formula	space group	functional	remark	energy of mixing from Ta2SnTe6 and Nb2SnTe6 in the C2/m structure [meV/atom]
TaNbSnTe$_6$	No. 8	HSE06	doubtful: it includes the strain energy of another functional's geometry	-0.678